Q: What does LDA give for Sc₂Ge₂Te₅ (#156) (P3m1 ordered phase, 29% dissimilar pairs) (remark: doubtful: it includes the strain energy of another functional's geometry)?
A: The heat of formation is -0.6 eV per atom.

Task: estimate the rev-vdW-DF2 result for ordered W₀.₅Mo₀.₅Se₀.₅Te₁.₅ (#156) (-1.2% (0001) biaxial strain).
Answer: volume per atom 24 A^3/atom

Task: estimate the PW91 result for antiperovskite ZnCo₃C (remark: doubtful: it includes the strain energy of another functional's geometry).
Answer: heat of formation 0.0 eV per atom

Experimentally, unstrained Zr0.5Ti0.5O2 (orthorhombic, Pbcn) has a density of 5.15 g/cm³ (theoretical density from unit cell).
Q: What does PBE give for ordered Zr₀.₅Ti₀.₅O₂ (#119) (uniaxial strain ε = -3% along [001])?
A: The lattice parameter a is 3.956 Å, the lattice constant c is 9.955 Å, the density is 4.328 g cm⁻³, the mean NN distance is 1.991 Å, the d_min(Ti–first shell) is 1.962 Å and the maximum first-shell bond length around titanium is 2.005 Å.

Q: What does PBEsol give for ZrTiN2 (R-3m) (+1.5% biaxial strain in the (0001) plane)?
A: The volume per atom is 11 A^3/atom.

Task: estimate the PBEsol result for AlLuTa₂O₈ (#3).
Answer: volume per atom 11 A^3/atom

Task: estimate the LDA result for ordered Cd₀.₅Zn₀.₅SnO₂ (#44) (under an applied pressure of 3 GPa).
Answer: calculated band gap 0.4 eV

Task: estimate the r2SCAN result for IrCo₂Ni (#187) (remark: doubtful: it includes the strain energy of another functional's geometry).
Answer: heat of formation 0.1 eV per atom

Q: What does PBE give for PdNiGe₂ (#14) (-1.5% (001) biaxial strain)?
A: The maximum first-shell bond length around nickel is 2.963 Å and the out-of-plane strain normal to (001) is 1.833 %.

When InGaO3 (β-Ga2O3 type, C2/m) at ambient pressure is measured, the band gap is 3.3 eV (approximate).
Task: estimate the HSE06@PBE result for InGaO3 (I4/mcm) (at 2.5 GPa).
Answer: calculated minimum direct band gap 1.859 eV

Q: What does WC give for PbSb2O6-type calcium metaantimonate (#162) (uniaxial strain ε = +2.25% along [1-100])?
A: The calculated minimum direct band gap is 3.004 eV.

Q: What does PBE+U give for Rb2Cd3NiF10 (P-1)?
A: The lattice parameter a is 6.587 Å, the lattice parameter b is 6.660 Å and the lattice constant c is 7.527 Å.